Calculated properties

| Formula | Space group | Theory | Remark | Energy of mixing from Cs2SnBr4I2 and Cs2SnCl4I2 in the I4/mmm structure [meV/atom] |
|---|---|---|---|---|
| Cs2SnBrCl3I2 | Fmm2 | rVV10 | doubtful: it includes the strain energy of another functional's geometry | 3.414 |
| Cs2SnBr3ClI2 | Fmm2 | r²SCAN+D3(BJ)-ATM+SOC | - | 2.265 |
| Cs2SnBr2Cl2I2 | Fmmm | DFT (LDA) | - | 4.828 |